Calculated properties

tetragonal (P42/nmc) HfO2 co-doped with 3.12 at.% Lu and 3.12 at.% Ta (cation basis), fully relaxed Hf30LuTaO64 supercell, one special quasi-random structure
functional: HSE06
remark: not checked against measurements; the tetragonal cell is distorted, and is tetragonal only on average; the cell is held, and may deform if free
orientationally averaged ε_∞: 4.43

splitting of a free CoCl2(C2H4) molecule into neutral CoCl(C2H4) and Cl fragments
functional: r2SCAN-D4//ωB97X-D3(BJ)
remark: not checked against measurements
0 K bond dissociation energy: 2.84 eV

gas-phase reaction AlH2(CH2CHCH2) → AlH + CH3CHCH2
functional: PBE0-D3(BJ)
remark: the same calculation in ωB97M-V missed its lab check
enthalpy of reaction at 298 K: 145.5 kJ/mol
Δ_rS(298 K, 1 bar): 147 J/(mol K)

amorphous In-Ga oxide (In:Ga = 1:2), Ga atom (bonded to 4 O; 3.87 Å from the defect) at an O vacancy holding one H (charge -1; as H on metal; the missing O was bonded to 2 In and 2 Ga; nearest metals Ga at 1.9 Å, Ga at 2.4 Å, In at 2.5 Å, In at 2.6 Å and In at 2.7 Å)
functional: r²SCAN
remark: such values missed their lab check; a learned potential made the glass; metals trap two of the electrons, and in HSE06 such forms are almost never as stable as charge +1
⁷¹Ga quadrupolar coupling constant C_Q: 15.5 MHz
EFG asymmetry parameter η: 0.77

Al,Ta-codoped polar orthorhombic HfO2 (Pca2₁) with 6.25% Al and 6.25% Ta on the cation sites, fully relaxed, one Hf28Al2Ta2O64 SQS, uniform shift-across (SA) switching path through Pbcm, O passing through the cation planes
functional: r2SCAN+rVV10
average anion displacement relative to the cations: 0.743 Å
path-averaged effective charge of an anion: -2.03 e

gaseous NF2Cl⁻, doublet, in loosely held pieces, anion of: chlorodifluoroamine
functional: ωB97X-D3(BJ)
zero-point vibrational energy (ZPVE): 0.182 eV

4H-SiC, Ge atom occupying a C lattice site (Ge_C), 4H structure, defect on C_h with net charge +2 and 2 unpaired electrons, carrier scattering not included, 1e20 defects per cm³
functional: r2SCAN + T-matrix and Boltzmann transport
remark: this method missed its lab check on dopants that give free carriers; leaves out scattering by the defect's spin or reorientation; rough, as its electronic state depends on the k-points; the force constants are rough; sensitive to a small gap between the defect's levels
mean phonon-defect scattering rate at 2 THz (mass perturbation only): 0.38 ns⁻¹
mean phonon-defect scattering rate at 3 THz (mass perturbation only): 2.4 ns⁻¹
mean phonon-defect scattering rate at 4 THz (mass perturbation only): 11 ns⁻¹
mean phonon-defect scattering rate at 6 THz (mass perturbation only): 180 ns⁻¹
mean phonon-defect scattering rate at 8 THz (mass perturbation only): 120 ns⁻¹
mean phonon-defect scattering rate at 12 THz (mass perturbation only): 62 ns⁻¹

monoclinic HfO2 in #14, Mg atom occupying a Hf lattice site (Mg_Hf), charge -1, spin 1/2, about C1 symmetry, nucleus: O with 2 Hf at 1.98 to 2.00 Å and 1 Mg at 2.13 Å, 2.77 Å from the atom with the most spin
functional: r2SCAN on HSE06 geometries
remark: this charge is never the stable one
eQV_zz/h at the ¹⁷O nucleus: 1.34 MHz
spin density integrated over the atom's Voronoi cell: 0.039 electrons

wurtzite Al0.83Sc0.17N:O with 12.5% anion-site substitution and 4.17% of cation sites vacant for charge compensation, fully relaxed Al38Sc8N42O6 supercell, one special quasi-random structure
functional: r2SCAN+rVV10
cell volume per cation: 21.82 Å^3
c/a axial ratio: 1.559
mean internal coordinate u: 0.3907

sixth transition state in the aqueous cleavage of the Si-N bond of Si(NH2)3-N(CH3)SiH3 (a cluster model of SiCN) by water (helped by H3PO4), 3 further explicit waters, etchant at 1 mol/L, associative path; at this point: Si-O breaks
functional: B3LYP-D4/C-PCM
d(Si–N) for the bond to the leaving group: 1.720 Å
magnitude of the unstable-mode frequency: 74 cm^-1

N at the (20-21)[1-210] symmetric tilt grain boundary in hcp Ru, interstitially segregated, 1.39 solute atoms per square nanometre
functional: r2SCAN + Landauer transport
remark: this method missed its lab check on pure metals' clean boundaries; may not be converged
impurity-induced excess boundary resistance (resistance × area): 0.022 fΩ m²
ASR (area-specific resistance): 0.488 fΩ m²
average reflection probability R: 42.3 %
areal Landauer conductance: 0.8667 ×10¹⁵ S/m²

InGaZnO4 in the amorphous state, O atom (bonded to 2 Ga and 1 Zn; to 1 In, 2 Ga and 1 Zn without the defect; 3.22 Å from the defect) at interstitial H (charge +1; as a hydroxyl; nearest metals In at 2.6 Å, In at 2.7 Å, Ga at 3.0 Å, Ga at 3.0 Å and Zn at 3.4 Å)
functional: r²SCAN
remark: such values missed their lab check; a learned potential made the glass
nuclear quadrupole coupling constant C_Q of ¹⁷O: 3.75 MHz
EFG asymmetry parameter η: 0.58

splitting of a free WHCl2 molecule into neutral WCl2 and H fragments
functional: B2GP-PLYP-D3(BJ)//ωB97X-D3(BJ)
remark: not checked against measurements; a ground state's spin is unsure
0 K bond dissociation energy: 2.94 eV

Si–O hydrolysis (cluster: Si(OH)2F-OSiH3, model for: SiO2, reagent and solvent: water), neat H₂O, 3 added explicit H₂O, associative route other than the lowest-lying one located
functional: PBE0-D3(BJ)/SMD//B3LYP-D4
remark: this method missed its lab check
Gibbs free energy barrier at 25 °C (largest rise from the reactants or any preceding minimum): 63.3 kJ/mol

the gas-phase reaction CoH(CO)4 → CoH(CO)3 + CO
functional: ωB97M-V//PBE0-D3(BJ)
remark: this method missed its lab check; unsure, as CCSD(T) disagrees
BDE_298: 132.4 kJ/mol
reaction Gibbs free energy at 298 K and 1 bar: 83 kJ/mol
reaction Gibbs free energy at 500 K and 1 bar: 49 kJ/mol
reaction Gibbs free energy at 700 K and 1 bar: 16 kJ/mol

amorphous oxide with a metal composition of In:Ga:Zn = 2:2:1, O atom (bonded to 1 In and 2 Ga; 2.86 Å from the defect) at interstitial H (charge +1; as a hydroxyl; nearest metals Ga at 2.3 Å, Ga at 2.5 Å, Ga at 2.5 Å, In at 2.6 Å and Zn at 3.0 Å)
functional: r²SCAN
remark: such values missed their lab check; a learned potential made the glass
nuclear quadrupole coupling constant C_Q of ¹⁷O: 5.28 MHz
EFG asymmetry parameter η: 0.11

the aqueous oxidation of the Ge-Si bond of GeH(GeH3)2-SiH3 (a cluster model of SiGe) by HO2⁻, 3 further explicit waters, etchant at 1 mol/L, an alternative to the lowest path found, multistep oxidation
functional: PBE0-D3(BJ)/SMD//B3LYP-D4
remark: this method missed its lab check; ωB97M-V's barriers for Ge and SiGe are far above those from measured etch rates
Gibbs free energy barrier at 25 °C (largest rise from the reactants or any preceding minimum): 44.9 kJ/mol

CO2 on Al/Rh-terminated RhAl(110)
functional: detailed balance with unit sticking on r2SCAN+rVV10//rev-vdW-DF2
remark: the same calculation in rev-vdW-DF2 missed its lab check on binding energies
log10(k_des/s⁻¹) at 200 °C: 10.7
log10(k_des/s⁻¹) at 300 °C: 11.7
log10(k_des/s⁻¹) at 400 °C: 12.3

Al substituting for Hf paired with an O vacancy at the 180° domain wall on (100) in polar orthorhombic (Pca2₁) Hf0.5Zr0.5O2, with the tetragonal pattern reversed and the polar layers in register, cations ordered in planes that alternate along c, charge +1, defect at (0, 0, 0) and (0.25, -0.25, 0.25) of the non-polar parent's cell, 3-fold O site, one defect per 51 Å² of wall, wall moving with oxygen crossing the cation plane
functional: PBEsol on r2SCAN+rVV10 geometries
remark: not checked against measurements
energy barrier for moving the defect-free domain wall over the same wall area: 0.116 eV

zinc-blende InP in F-43m, Au on In's site
functional: r2SCAN+rVV10 with HSE06 band edges
E_ZPL (electron capture, initial charge 0): 0.86 eV

amorphous Ga-Zn-O with Ga:Zn = 1:5, O atom (bonded to 4 Zn; 2.91 Å from the defect) at an O vacancy holding two H (charge +2; as one H on metal and a hydroxyl; the missing O was bonded to 4 Zn; nearest metals Zn at 2.1 Å, Zn at 2.2 Å, Zn at 2.3 Å, Zn at 2.8 Å and Zn at 3.7 Å)
functional: LAK on r2SCAN geometries
remark: such values missed their lab check; a learned potential made the glass
nuclear quadrupole coupling constant C_Q of ¹⁷O: 3.06 MHz

(110)_bcc//(111)_fcc Ta/Ir interphase boundary, written bottom/top, 5:6 surface unit cells matched, mismatch strain up to 0.6%, each crystal twisted by 19° from the previous one (close-packed rows)
functional: PBEsol with spin–orbit coupling + Landauer transport
remark: the same calculation in r2SCAN missed its lab check; an idealized interface
ASR (area-specific resistance): 0.784 fΩ m²
mean electron reflectance for upward incidence from the lower Ta: 57.4 %
mean reflection coefficient for electrons arriving from the top Ir layer: 58.8 %
areal Landauer conductance: 0.7413 ×10¹⁵ S/m²

gaseous SeHCl, name: chlorohydridoselenium
functional: ωB97X-D3(BJ)
charge on the Se atom from Hirshfeld population analysis (HPA): 0.05 e
charge on the H atom from Hirshfeld population analysis (HPA): 0.05 e
charge on the Cl atom from Hirshfeld population analysis (HPA): -0.11 e

Si(001)-2×1 with all other surface sites capped by H, band of the symmetric Si-B stretch of BH2 bonded to two Si (mixed with the motion of the slab's own bonds; one mode per cell) at the reacting site after the step B2H6(g) → BH3* + BH3(g) (at the two atoms of one dimer (bare Si and bare Si)), computational cell 2.4 nm² in area
functional: r2SCAN+rVV10
remark: the product may have lower forms
average length of the bonds undergoing the stretching vibration: 2.059 Å
Cartesian interatomic force constant along the bond: 7.5 eV/Å²
proportion of the band due to the named motion: 67 %

gas-phase reaction PbEt4 → PbEt3 + Et
functional: CCSD(T)//PBE0-D3(BJ)
BDE_298: 220.1 kJ/mol

Au1 Sb1 Tl1 in #33, structure optimized with r2SCAN, axes chosen so that b > a > c
functional: HSE06 + Boltzmann transport with a constant mean free path
remark: not checked against measurements; without dispersion, so weakly bound layers or chains may lie too far apart
relative resistivity change in a transverse magnetic field (orbital effect, averaged over three axes, B times mean free path of 100 T nm): 4.3 %
relative resistivity change in a transverse magnetic field (orbital effect, averaged over three axes, B times mean free path of 1000 T nm): 130 %
longitudinal orbital magnetoresistance Δρ/ρ at Bℓ = 100 T nm, averaged over three axes: 1.5 %
longitudinal orbital magnetoresistance Δρ/ρ at Bℓ = 1000 T nm, averaged over three axes: 13 %

hydroxylated w-ZnO(0001) with a bridging OH coverage of 5.6 nm⁻², surface Zn atom (bonded to 4 O; 1.2 Å below the adsorbate-free surface's top heavy atom; one of 3 alike) beside the adsorbed product of the step O-H* + WF6 → O-WF5* + HF, adsorbate coverage of 0.92 per nm²
functional: r2SCAN+rVV10
remark: the slab has an unscreened polarization field; the product may have lower forms
minimum bond distance r_min(Zn–O): 1.97 Å
length of the longest zinc–oxygen bond: 2.07 Å

amorphous Ga-Zn-O with Ga:Zn = 1:1, Ga atom (neighbours O at 1.87, 1.91, 1.92, 2.01 and 2.06 Å; nearest metal Ga at 3.11 Å; 3.82 Å from the defect) at interstitial H (charge 0; as H on metal; nearest metals Zn at 1.8 Å, Ga at 2.6 Å, Ga at 2.7 Å, Ga at 2.8 Å and Ga at 2.9 Å)
functional: r²SCAN
remark: a learned potential made the glass; this form is never the stable one in HSE06
s-orbital spin population in the atom's PAW sphere: -0.001 electrons
p component of the local spin magnetization in the PAW sphere: -0.001 electrons
net spin of d character in the atom's projector augmented-wave sphere: 0.001 electrons

Ti(CH3CH(CH3)O)4 adsorbed on Si-terminated C49-TiSi2(021) (axes a < c < b)
functional: rev-vdW-DF2
shortest Ti–Si bond length between adsorbate and surface: 3.03 Å
shortest Ti-Ti bond length at the adsorbate/surface interface: 3.21 Å
shortest O–Si bond length between adsorbate and surface: 1.75 Å
longest C–C bond in the adsorbed species: 1.52 Å
r_max(Ti–O), adsorbate-internal bonds: 2.10 Å
r_max(C–O), adsorbate-internal bonds: 1.49 Å

bare W(110) surface, (cyclopentadienyl)tris(dimethylamido)hafnium adsorbed on a full inhibitor layer of 1,2,4-triazole (bound by triazole → C2H3N3*; 2.7 per nm²), less one molecule per cell,, 1.48 nm² of surface per supercell
functional: rev-vdW-DF2//r2SCAN+rVV10
remark: not checked against measurements
adsorption energy of the intact molecule, negative when bound: -2.13 eV

reaction CH3C(CH2)CH2* → tmm* + H* on Si-terminated tetragonal WSi2(112), tmm: trimethylenemethane
functional: optB88-vdW//rev-vdW-DF2
remark: the same calculation in rev-vdW-DF2 missed its lab check
activation energy (E_a) relative to the adsorbed reactant state: 0.95 eV

Ag in Fm-3m, Sn on Ag's site
functional: r²SCAN
relaxation volume in a 216-site supercell: 6.4 Å^3
nearest defect atom–Ag distance: 2.94 Å
Bader charge on the Sn point-defect atom: 0.30 e